At the PET-OMat-S (machine-learned potential) level, HgCPN (space group P2<sub>1</sub>/m, No. 11) (remark: doubtful: it includes the strain energy of another functional's geometry) shows a mixing energy relative to HgCN<sub>2</sub> and HgCP<sub>2</sub> in the P21/c structure of -227.4 meV atom⁻¹.